{"formula": "gas-phase dissociative ionization e⁻ + c-C5F10 → C5F9 (SMILES F[C]1C(F)(F)C(F)(F)C(F)(F)C1(F)F) + F⁺ + 2 e⁻", "case": "parent molecule: decafluorocyclopentane", "xc": "PBE0-D3(BJ)//ωB97X-D3(BJ)", "thermodynamic threshold energy at 0 K [eV]": 22.00}